Calculated properties

Formula & Symmetry & Theory & Calculated energy gap [eV] \\
\hline
AgAl3Ca3Sn2 & #189 & DFT-r2SCAN & 0.00 \\
Au3BiSe4 & C2/m & DFT-HSE06 & 0.00 \\